1. InGaSe2, sheet: PBEsol+SOC (remark: doubtful) ionization potential (IP) 5.95 eV
2. Hf$_{2}$ZrS$_{2}$Se$_{4}$, atomically thin sheet, uniaxial ΔL/L$_{0}$ = +1.5% along the in-plane direction orthogonal to a shortest lattice vector: HSE06@PBE ionization potential (IP) 6.27 eV
3. molybdenum ditelluride (MoTe$_{2}$), atomically thin sheet: DFT-LDA ionization potential (IP) 5.10 eV
4. gallium(II) sulfide (GaS), atomically thin sheet, uniaxially strained by -1.6% along a shortest lattice vector: HSE06@PBE ionization potential (IP) 6.80 eV